Calculated properties

ordered GaP0.5Sb0.5 (P3m1) was studied in r2SCAN, where its lowest ω_opt(Γ) (< 0 if imaginary) equals 50.69 cm⁻¹.
Within vdW-DF2, a 2D sheet of GaSe (gallium monoselenide) (+2.25% biaxial strain in its plane) is found to have an ionization potential (IP) of 5.93 eV.
Within r2SCAN, Ti3AlSi (Pm-3m) is found to have a mean atomic volume of 19.2 Å3/atom.
Within SevenNet-0+D3(BJ) (machine-learned potential), Mg2ZnCl6 (C2/m) (+2% biaxial strain in the (100) plane, other dimensions held) is found to have an energy relative to the unstrained structure of 2.691 meV atom⁻¹ and an average in-plane stress (σxx + σyy)/2 (tensile > 0) of 0.907 GPa.